formula; symmetry; system; functional; E_vac − E_VBM [eV]
RbScTe₂; P6₃/mmc; (10-12) face; r2SCAN+rVV10; 4.63